PBE0-D3(BJ)//ωB97X-D3(BJ) run on gaseous Co(SiHCl2)(acac), acac: acetylacetonate finished: ΔE(doublet − quartet) = 40.1 kJ/mol